Crystal  Case  Method  Remark  E<sub>B</sub>(As 3d) − E<sub>B</sub>(As 3d, perfect crystal) [eV]  Initial-state term of ΔE<sub>B</sub>(As 3d) (defective minus perfect crystal) [eV]  Final-state term of the As 3d CLS (referenced to the defect-free bulk) [eV]
zinc-blende GaAs  Y<sub>Ga</sub>, charge 0, atom: As with 3 Ga at 2.43 Å and 1 Y at 2.72 Å, 2.7 Å from the defect  r2SCAN ΔSCF  such values missed their lab check; one k-point can split like atoms by about 0.3 eV  -0.41  -0.51  0.10